First-principles data

Crystal & Symmetry & System & Theory & Result \\
\hline
Cu₂HfP₂ & P3̄m1 & - & LDA & wavenumber of the lowest-lying optical phonon at the Brillouin zone centre (negative if imaginary) 120.5 cm⁻¹ \\
Ga₄AlP₅ & I4̄ & - & PBEsol & wavenumber of the lowest-lying optical phonon at the Brillouin zone centre (negative if imaginary) 112.4 cm⁻¹; average high-frequency dielectric constant 10.11; orientationally averaged refractive index in the long-wavelength limit 3.179; birefringence (n_e − n_o) -0.002 \\
NaAg₄Br₅ & I4/mmm & under biaxial strain of +1.6% in the (001) plane & r²SCAN & wavenumber of the lowest-lying optical phonon at the Brillouin zone centre (negative if imaginary) 20.91 cm⁻¹ \\
In₂B₂PSb₃ & P3m1 & - & r²SCAN & wavenumber of the lowest-lying optical phonon at the Brillouin zone centre (negative if imaginary) 29.48 cm⁻¹ \\